DFT results

Crystal & Case & Theory & Remark & Result \\
\hline
TaF5 adsorbed on hydroxylated monoclinic HfO2(-111), with 2.3 terminal OH and 2.3 bridging OH per nm² & coverage 0.76 per nm², intact & r2SCAN+rVV10 & partly dissociated, with a bond stretched by over 18%; distant slab atoms move, so it may depend on the cell's size; a bond of the surface opens & deformation energy of the surface 3.00 eV; deformation energy of the adsorbate 4.13 eV; interaction energy of the deformed adsorbate and surface -10.79 eV; nonlocal dispersion term of the adsorption energy -0.51 eV; zero-point energy change on adsorption 0.05 eV; highest harmonic wavenumber of the adsorbate 680 cm-1 \\
O3 adsorbed on bare α-Al2O3(0001) & coverage 0.73 per nm², intact & r2SCAN+rVV10 & - & deformation energy of the surface 0.44 eV; deformation energy of the adsorbate 0.19 eV; interaction energy of the deformed adsorbate and surface -1.82 eV; nonlocal dispersion term of the adsorption energy -0.17 eV; zero-point energy change on adsorption 0.05 eV; highest harmonic wavenumber of the adsorbate 1227 cm-1 \\
SiMe3(OEt) adsorbed on dried amorphous SiO2, with strained, exposed Si and 1.4 free OH per nm² & associative (non-dissociative) adsorption at 0.69 nm⁻² & r2SCAN+rVV10 & one small patch, and a learned potential made the glass; the surface is metastable, as it has a lower form & deformation energy of the surface 1.14 eV; deformation energy of the adsorbate 0.29 eV; interaction energy of the deformed adsorbate and surface -3.01 eV; nonlocal dispersion term of the adsorption energy -0.48 eV \\
RuO₄ adsorbed on H-terminated Si(111), with one H on each top Si atom & associative (non-dissociative) adsorption at 0.87 nm⁻² & r2SCAN+rVV10 & at best metastable, as a reacted form is lower in r2SCAN+rVV10; a bond of the surface opens & deformation energy of the surface 2.16 eV; deformation energy of the adsorbate 3.22 eV; interaction energy of the deformed adsorbate and surface -7.98 eV; nonlocal dispersion term of the adsorption energy -0.26 eV; zero-point energy change on adsorption 0.03 eV; highest harmonic wavenumber of the adsorbate 981 cm-1 \\